With r2SCAN, we obtain for Cs2PbGeCl6 [Pc] a magnetic moment of 0.0 μB/atom.
Calculations on rhombohedral YCd2SbO6 [R3] with HSE06 yield a magnetic moment of 0.0 μB/atom.